Calculated properties

## RbLiYCl₅ in C2/c
r2SCAN+rVV10 results
n(Rb 4p) per atom summed over filled states: 6.0
rubidium 4p band centre (filled states only, valence band top at zero): -8.07 eV
n(Y 4d) per atom summed over filled states: 1.6
n(Cl 3p) per atom summed over filled states: 5.6
chlorine 3p band centre (filled states only, valence band top at zero): -0.99 eV

## Sr₂AgGa₃Ge₄ in P4̄m2
r²SCAN results
n(Ge 4s) per atom summed over filled states: 1.4
DOS-weighted average of E − E_F over occupied Ge 4s states: -8.55 eV
n(Ge 4p) per atom summed over filled states: 3.0
DOS-weighted average of E − E_F over occupied Ge 4p states: -3.22 eV

## LaYPtAu in Amm2
r²SCAN results
n(La 5d) per atom summed over filled states: 2.3
DOS-weighted average of E − E_F over occupied La 5d states: -2.67 eV
n(La 4f) per atom summed over filled states: 0.2
DOS-weighted average of E − E_F over occupied La 4f states: -2.42 eV
n(Y 4d) per atom summed over filled states: 1.9
DOS-weighted average of E − E_F over occupied Y 4d states: -2.35 eV

## ordered UGa₁.₅Al₀.₅ in P6₃/mmc
r²SCAN results
n(U 6d) per atom summed over filled states: 2.7
DOS-weighted average of E − E_F over occupied U 6d states: -2.86 eV
n(U 5f) per atom summed over filled states: 3.0
DOS-weighted average of E − E_F over occupied U 5f states: -0.80 eV
n(Ga 4s) per atom summed over filled states: 0.9
DOS-weighted average of E − E_F over occupied Ga 4s states: -6.76 eV

## RbBiCrCl6 in C2
r2SCAN+U+rVV10 results
n(Rb 4p) per atom summed over filled states: 6.0
rubidium 4p band centre (filled states only, valence band top at zero): -10.49 eV
n(Bi 6s) per atom summed over filled states: 2.0
bismuth 6s band centre (filled states only, valence band top at zero): -10.47 eV
n(Bi 6p) per atom summed over filled states: 1.8
n(Cr 3d) per atom summed over filled states: 4.6

## Y₂MgAu₃Al₄ in P4̄m2
r²SCAN results
n(Y 4d) per atom summed over filled states: 2.1
DOS-weighted average of E − E_F over occupied Y 4d states: -2.10 eV
n(Au 5d) per atom summed over filled states: 9.6
DOS-weighted average of E − E_F over occupied Au 5d states: -5.60 eV
n(Al 3p) per atom summed over filled states: 2.6
DOS-weighted average of E − E_F over occupied Al 3p states: -2.97 eV

## KScH₂As₂O₈ in C2/c
r²SCAN results
n(K 3p) per atom summed over filled states: 6.0
potassium 3p band centre (filled states only, valence band top at zero): -10.82 eV
n(Sc 3d) per atom summed over filled states: 1.1
scandium 3d band centre (filled states only, valence band top at zero): -2.54 eV
n(H 1s) per atom summed over filled states: 0.3
hydrogen 1s band centre (filled states only, valence band top at zero): -6.44 eV

## Ag3Au3Sn2 in C2/m
r²SCAN results
n(Sn 5p) per atom summed over filled states: 2.8
DOS-weighted average of E − E_F over occupied Sn 5p states: -3.95 eV

## NbOTe4Cl4 in P-1
r2SCAN+rVV10 results
n(Te 5p) per atom summed over filled states: 3.7
tellurium 5p band centre (filled states only, valence band top at zero): -2.49 eV
n(Cl 3p) per atom summed over filled states: 5.4
chlorine 3p band centre (filled states only, valence band top at zero): -2.93 eV

## Hg2GePo4 in I-4
r2SCAN+rVV10 results
n(Hg 5d) per atom summed over filled states: 10
DOS-weighted average of E − E_F over occupied Hg 5d states: -7.13 eV
n(Ge 4s) per atom summed over filled states: 1.5
DOS-weighted average of E − E_F over occupied Ge 4s states: -8.99 eV
n(Ge 4p) per atom summed over filled states: 2.5
DOS-weighted average of E − E_F over occupied Ge 4p states: -4.06 eV

## MnPd₇Ge₂ in I4/mmm
r²SCAN results
n(Mn 3d) per atom summed over filled states: 5.4
DOS-weighted average of E − E_F over occupied Mn 3d states: -3.04 eV
n(Pd 4d) per atom summed over filled states: 9.3
DOS-weighted average of E − E_F over occupied Pd 4d states: -3.12 eV
n(Ge 4s) per atom summed over filled states: 1.4
DOS-weighted average of E − E_F over occupied Ge 4s states: -9.53 eV

## Y₃Sn₅Bi₂ in Cmmm
r2SCAN+rVV10 results
n(Y 4d) per atom summed over filled states: 2.2
DOS-weighted average of E − E_F over occupied Y 4d states: -2.46 eV
n(Sn 5s) per atom summed over filled states: 1.5
DOS-weighted average of E − E_F over occupied Sn 5s states: -7.26 eV
n(Sn 5p) per atom summed over filled states: 2.6
DOS-weighted average of E − E_F over occupied Sn 5p states: -2.86 eV

## UPu₂N₄ in Pbam
r²SCAN results
n(Pu 5f) per atom summed over filled states: 5.1
DOS-weighted average of E − E_F over occupied Pu 5f states: -1.42 eV
n(N 2p) per atom summed over filled states: 3.7
DOS-weighted average of E − E_F over occupied N 2p states: -3.50 eV

## Y2Sc2Ga2O in I4/mmm
r²SCAN results
n(Ga 4p) per atom summed over filled states: 2.8
DOS-weighted average of E − E_F over occupied Ga 4p states: -1.67 eV
n(O 2p) per atom summed over filled states: 4.9
DOS-weighted average of E − E_F over occupied O 2p states: -6.69 eV

## C7H6AgN5 in P21/c
r2SCAN+rVV10 results
n(Ag 4d) per atom summed over filled states: 9.8
silver 4d band centre (filled states only, valence band top at zero): -2.67 eV
n(C 2p) per atom summed over filled states: 2.8
carbon 2p band centre (filled states only, valence band top at zero): -5.30 eV
n(N 2p) per atom summed over filled states: 3.5
nitrogen 2p band centre (filled states only, valence band top at zero): -5.22 eV

## KGa₃I₈ in C2/m
r2SCAN+rVV10 results
n(K 3p) per atom summed over filled states: 6.0
potassium 3p band centre (filled states only, valence band top at zero): -13.61 eV
n(Ga 4s) per atom summed over filled states: 1.4
gallium 4s band centre (filled states only, valence band top at zero): -5.37 eV
n(Ga 4p) per atom summed over filled states: 1.5
n(I 5p) per atom summed over filled states: 5.2